First-principles data

1. the aqueous cleavage of the Si-O bond of Si(CH3)3-OH (a cluster model of a low-k organosilicate) by water (helped by H3PO4), 3 further explicit waters, etchant at 1 mol/L, associative path: PBE0-D3(BJ)/SMD//B3LYP-D4 (remark: this method missed its lab check; in ωB97M-V/SMD it lies below a neighboring minimum, so is no barrier from that side) Gibbs energy of the Si–O cleavage/H-transfer transition state TS2 at 25 °C relative to the reactants at infinite separation 78.2 kJ mol⁻¹
2. nickel monoaluminide (space group #221), magnesium atoms randomly occupying aluminum lattice sites, 6.1 per 100 lattice sites, or 12% of the Al sites: GGA-PBEsol typical Mg–Mg nearest-neighbor distance 3.65 angstrom, typical nearest-neighbor distance from Mg to Al 2.86 angstrom, typical nearest-neighbor distance from Mg to Ni 2.51 angstrom, typical Al–Al nearest-neighbor distance 2.86 angstrom, typical nearest-neighbor distance from Al to Ni 2.45 angstrom, typical Ni–Ni nearest-neighbor distance 2.80 angstrom
3. exchange reaction WO₂Cl₂(g) + SiF₄(g) → WO₂ClF(g) + SiClF₃(g): ωB97M-V//ωB97X-D3(BJ) Eckart transmission coefficient for the highest-energy transition state at 100 °C 1, Eckart transmission coefficient for the highest-energy transition state at 200 °C 1, Eckart transmission coefficient for the highest-energy transition state at 300 °C 1, Eckart transmission coefficient for the highest-energy transition state at 400 °C 1
4. clean (001) surface of InAs in the β2(2×4) structure, reaction Sb(CH3)3(g) → Sb(CH3)2* + CH3* (dissociative adsorption) at the two atoms of one dimer (bare As and bare As), the dimer is a top one, 2.96 nm² cell: HSE06-D3(BJ)//r²SCAN+rVV10 (remark: not checked against measurements) product energy referenced to the separated reactants, at the energetically preferred site found -0.65 eV
5. (11-25) twin boundary in WC: LAK + Landauer transport (remark: the same calculation in r2SCAN missed its lab check on pure metals' clean boundaries) area-normalized resistance 7.23 fΩ m², mean electron reflection probability 59.2 %, Landauer–Büttiker conductance per unit area 0.08192 ×10¹⁵ S/m²
6. slab model of the orthorhombic Pca21 ZrO₂ (100) surface (free-standing, 6 cation layers), polar axis c, bare: r²SCAN on r²SCAN+rVV10 geometries (remark: not checked against measurements; it may have no barrier to the lower form; only metastable) γ_surf (mean of both faces) 1.50 J m⁻², E_rel (reference: bulk monoclinic P21/c) 452.9 meV per cation, absolute electrostatic potential energy difference between the vacuum regions on either side of the slab 0.00 eV
7. I/Si(100), coverage 13.5 I nm⁻², adsorbed on the clean p(2×2) buckled-dimer reconstruction, 1.18 nm² cell: r²SCAN+rVV10 (remark: a rebuilt layer, which a real surface needn't reach) broken back-bond count per simulation cell 9
8. H abstraction from one dmpd ligand, Ru(dmpd)2* → Ru(CH₃C(CH₂)CHC(CH₂)CH₂)(dmpd)* + H*, on CO-covered Ru(10-15) (5.9 nm⁻²), 1.69 nm² cell, dmpd: 2,4-dimethylpentadienyl: harmonic transition-state theory on rev-vdW-DF2 (remark: this method missed its lab check on clean surfaces' barriers; any barrier to entering the layer is left out; may be too fast, as any rise to the separated fragments isn't counted) log10 γ (reaction probability per gas-phase collision with the surface, no blocking by the layer, 300 °C) 0.0
9. BH₂ on Me-amd-precovered Ir(111) (2.5 Me-amd/nm²), 1.61 nm² cell, Me-amd: N,N'-dimethylacetamidinate: rev-vdW-DF2 total net Bader charge summed over the adsorbate atoms 0.05 e, work function shift upon adsorption -0.02 eV, top harmonic vibrational frequency of the adsorbed species 1810 cm-1
10. reaction HfCpCl2* → HfCpCl* + Cl* on Si-terminated HfSi(210) (axes b < c < a): harmonic transition-state theory on rev-vdW-DF2 (remark: this method missed its lab check on barriers; a lower minimum than the products' lies just after the saddle) log₁₀(k_−1/s⁻¹), reverse step, per site with θ = 1 for each reacting adsorbate, T = 300 °C 10.6
11. ditantalum silicide (space group #140), free-standing [100] nanowire (d = 0.63 nm), 12 atoms per repeat, as Ta8Si4, 300 K, current along the wire: r²SCAN (remark: not checked against measurements; magnetic here, unlike the bulk, perhaps spuriously) ballistic conductance for a Fermi level shift of -0.2 eV 1.44 G₀, ballistic conductance for a Fermi level shift of -0.1 eV 1.81 G₀, ballistic conductance for a Fermi level shift of +0.1 eV 1.57 G₀, ballistic conductance for a Fermi level shift of +0.2 eV 1.31 G₀
12. the reactant complex of the gas-phase protolysis MoOCl4 + CH3CH2OH → MoO(CH3CH2O)Cl3 + HCl, singlet: ωB97X-D3(BJ) H–Cl separation for the bond created by the reaction 2.65 angstrom, MBO(H–Cl) for the bond formed during the reaction 0.00